Calculations on corundum-type cobaltic oxide with r²SCAN yield a magnetization M of 0.00 μB/atom.
Calculations on Heusler Ru2TaAl in Fm-3m with r²SCAN yield a calculated density of 11.73 g/cm3 and an E_coh per atom of 6.87 eV atom⁻¹.